Simulation summary

| crystal | system | method | remark | result |
|---|---|---|---|---|
| interstitial O near the interface of amorphous SiO2 on amorphous InGaZnO4 (model 2) | 0.4 Å into the amorphous SiO2 from interface 2, bonded to 2 O at charge +2, bonded to 1 Si + 2 Zn at charge -2, Fermi level at the VBM of amorphous InGaZnO4, against O2 molecules | r²SCAN | one site in one model; not checked against measurements | E_f (q = +2) 0.76 eV; E_f (q = +1) 0.97 eV; E_f (q = 0) 1.39 eV |
| near-interface N_O in an a-Al2O3/a-InGaZn4O7 stack | 1.0 Å into the amorphous InGaZn4O7 from interface 1, at a site bonded to 1 Al + 2 Ga + 1 Zn, Fermi level at the VBM of amorphous InGaZn4O7, against N2 molecules and O2 molecules | HISS | one site in one model; includes a wider rearrangement of the stack; not checked against measurements | E_f (q = +3) -0.52 eV; E_f (q = +2) 0.82 eV; E_f (q = +1) 2.87 eV |
| H adatom on Al-precovered (17.1 per nm²), Al-terminated Al3Ti(110) | periodic surface cell of 1.4 square nanometres | optB88-vdW//rev-vdW-DF2 | the same calculation in rev-vdW-DF2 missed its lab check on clean surfaces | H2(g)-referenced formation energy 0.05 eV; E_ads − E_ads(clean surface), positive if weaker 0.19 eV |
| SiHI2 adsorbed on Si-terminated MnP-type RhSi(011) (axes b < a < c) precovered with 10.1 F per nm² | periodic surface cell of 1.58 square nanometres | optB88-vdW//rev-vdW-DF2 | the same calculation in rev-vdW-DF2 missed its lab check on clean surfaces; the surface itself rearranges; the layer rearranges into a lower form than its reference; the layer has a lower arrangement that the search missed; may include a further rebuilding of the surface | formation energy taking HI(g), SiH4(g) and H2(g) as reference states -3.36 eV |
| isolated Ir adatom on an (210)-oriented fcc Ir surface | unreconstructed surface | GGA-PBEsol | not checked against measurements; this ideal face wouldn't be stable in equilibrium | E_form vs. bulk -0.20 eV |
| H interstitial near the Si2N2O–Si(001) interface | 1.0 Å from interface 1 into the Si, 1×Si bonds at Q = +1, 1×Si bonds at Q = -1, EF at Si valence-band top, chemical potential from the isolated H2 molecule | HISS | one site in one model; its depth differs with its charge; not checked against measurements | E_f (q = -1) 2.42 eV |
| Mo(CH2CHCHCH2)(CH2CHCCH2) adsorbed on Mo(110) already carrying 8.0 O adatoms per square nanometre | periodic surface cell of 1.12 square nanometres | r²SCAN+rVV10//rev-vdW-DF2 | the same calculation in rev-vdW-DF2 missed its lab check on clean surfaces; the layer rearranges into a higher form than its reference, and a lower one may exist | formation energy E_f with respect to solid molybdenum and gaseous CH4 and H2 8.15 eV |
| CHOH adsorbed on Ru(0001) precovered with 0.6 cymene per nm² | 1.59 nm² cell, cymene: p-cymene | rev-vdW-DF2 | this method missed its lab check on clean surfaces; an adsorbed state may be short-lived | formation energy taking CH4(g), H2O(g) and H2(g) as reference states 1.29 eV |
| V_O defect in the interface region of a-La2O3 on a-HfO2 | z = 3.2 Å into a-HfO2 (z = 0 at interface 2), bonding neighbors: 3 Hf, EF = 0 at the a-La2O3 VBM, O2 molecules as chemical potential reference | HISS | one site in one model; not checked against measurements | E_f (q = +1) 2.63 eV; E_f (q = 0) 6.59 eV; E_f (q = -1) 11.17 eV; E_f (q = -2) 16.08 eV |
| Hf on Si's site near the interface of Hf0.5Zr0.5O2/SiO2 on Si(001) | 0.1 Å into the amorphous Hf0.5Zr0.5O2 from interface 2, the first interface of SiO2 with Hf0.5Zr0.5O2, at a site bonded to 4 O, Fermi level at the VBM of Si, against hcp Hf and Si | HISS | one site in one model; not converged with the cell's size; a hybrid's energy for a metal is a doubtful reference; not checked against measurements | E_f (q = 0) -1.86 eV; E_f (q = -1) 0.72 eV |
| Al(CH3)3F* on Al3Ta(110) (Al-terminated) with 8.6 C per nm² pre-adsorbed | periodic surface cell of 1.4 square nanometres | r²SCAN+rVV10//rev-vdW-DF2 | the same calculation in rev-vdW-DF2 missed its lab check on clean surfaces; the surface itself rearranges; the layer rearranges into a lower form than its reference; the layer has a lower arrangement that the search missed; may include a further rebuilding of the surface | formation energy relative to Al(s), CH4(g), HF(g) and H2(g) -2.06 eV |
| WO adsorbed on the silicon-terminated (112) face of tetragonal WSi2 already carrying 16.9 silicon adatoms per square nanometer | periodic surface cell of 1.24 square nanometres | optB88-vdW//rev-vdW-DF2 | the same calculation in rev-vdW-DF2 missed its lab check on clean surfaces; the surface itself rearranges; the layer rearranges into a lower form than its reference | formation energy E_f with respect to solid tungsten and gaseous H2O and H2 -0.08 eV; E_ads − E_ads(clean surface), positive if weaker 0.43 eV |
| OH* on CsCl-structured RuSi(110), Ru/Si-terminated, precovered with 12.3 Si nm⁻² | periodic surface cell of 0.97 square nanometres | optB88-vdW//rev-vdW-DF2 | the same calculation in rev-vdW-DF2 missed its lab check on clean surfaces | formation energy relative to H2O(g) and H2(g) -0.96 eV; E_ads − E_ads(clean surface), positive if weaker -0.37 eV |
| atomic H adsorbed on Ni-terminated δ-Ni2Si(100) (axes b < a < c) precovered with 5.7 SiCl per nm² | 1.05 nm² cell | rev-vdW-DF2 | this method missed its lab check on clean surfaces | H2(g)-referenced formation energy -0.25 eV; E_ads − E_ads(clean surface), positive if weaker 0.02 eV |
| interstitial oxygen near the interface between amorphous HfO2 and the underlying amorphous InGaZn4O7 | on the amorphous HfO2 side of interface 1 at 2.4 Å, 3 Hf + 1 O neighbours in the +2 state and 4 Hf in the -2 state, Fermi level at the valence-band maximum of amorphous InGaZn4O7, isolated O2 molecules as reservoir | HISS | one site in one model; its depth differs with its charge; not checked against measurements | E_f (q = +1) -0.36 eV |
| CH2NH2 adsorbed on the (110) facet of Mo5Si3 with Si as the terminating layer | - | RPBE//rev-vdW-DF2 | the same calculation in rev-vdW-DF2 missed its lab check | formation energy taking CH4(g), NH3(g) and H2(g) as reference states 1.19 eV |
| Al(CH3)2 adsorbed on Al-terminated RuAl(100) precovered with 1.9 tmm per nm² | 1.07 nm² cell, tmm: trimethylenemethane | optB88-vdW//rev-vdW-DF2 | the same calculation in rev-vdW-DF2 missed its lab check on clean surfaces | formation energy E_f with respect to solid aluminum and gaseous CH4 and H2 0.58 eV; E_ads − E_ads(clean surface), positive if weaker -0.12 eV |
| PO(ads) on Rh(100) | - | optB88-vdW//rev-vdW-DF2 | the same calculation in rev-vdW-DF2 missed its lab check | formation energy taking H2O(g), PH3(g) and H2(g) as reference states -2.70 eV |
| vacant O site near the boundary between Al2SiO5 and GaN(0001) | 3.7 Å into the amorphous Al2SiO5 from interface 2, the N face, (000-1), of GaN against Al2SiO5, at a site bonded to 1 Al + 1 Si, Fermi level at the VBM of GaN, against O2 molecules | HSE | one site in one model; includes a wider rearrangement of the stack; not converged with the cell's size; not checked against measurements | E_f (q = 0) 4.98 eV |
| V_Si near the Al2O3/Si(001) interface | 1.8 Å into the Si from interface 2, the lower (001) face of Si against Al2O3, at a site bonded to 4 Si, Fermi level at the VBM of Si, against Si | r²SCAN | one site in one model; includes a wider rearrangement of the stack; not checked against measurements | E_f (q = +1) 2.83 eV |
| Cu(dmap) adsorbed on Al/Cu-terminated η2-CuAl(001) (axes b < c < a) | dmap: 1-dimethylamino-2-propoxide | RPBE//rev-vdW-DF2 | the same calculation in rev-vdW-DF2 missed its lab check | formation energy with Cu(s), CH4(g), H2O(g), NH3(g) and H2(g) as reference species 4.78 eV |
| CH3NC(CH3)N adsorbed on the (100) facet of NiAl with Al as the terminating layer | - | RPBE//rev-vdW-DF2 | the same calculation in rev-vdW-DF2 missed its lab check | formation energy taking CH4(g), NH3(g) and H2(g) as reference states 2.48 eV |
| interstitial H in the near-interface region of the Al2O3/Al0.25Ga0.75N(0001) system | 4.8 Å from interface 1 into the amorphous Al2O3, Ga-polar (0001) Al0.25Ga0.75N/Al2O3, 1 O neighbours in charge state +1, 1 Al in charge state -1, Fermi level at the valence-band maximum of Al0.25Ga0.75N, referenced to H2 molecules | HISS | one site in one model; not checked against measurements | E_f (q = +1) -3.24 eV; E_f (q = -1) 4.21 eV |
| CH3CH2CH2CH on Al/Cu-terminated θ-CuAl2(101) | - | rev-vdW-DF2 | this method missed its lab check | formation energy relative to CH4(g) and H2(g) 2.86 eV |